Formula & Space group & Theory & Result \\
\hline
L12 ScIr3 & - & DFT (r2SCAN) & share of sunlight that a flat surface absorbs 30 %; plasmonic quality −ε1/ε2 at 633 nm 0.32; reflectance at 633 nm 66 %; transmittance of daylight through a film 10 nm thick 16 %; contrast of the reflectance between polarisations at 633 nm 0 points; mean ε2 of the transitions between bands from 800 to 2500 nm 58.2 \\
Y2BiO2 & I4/mmm, no. 139 & r2SCAN+rVV10 & ratio of the second-greatest to the greatest of the three principal plasma energies 1 \\
Nb4C2PCl2 & R3m & r2SCAN+rVV10 & formation energy -1.09 eV per atom \\
K2ZrSe3 & C2/m & DFT (r2SCAN) & calculated Kane energy of the transition across the least direct gap 0.55 eV \\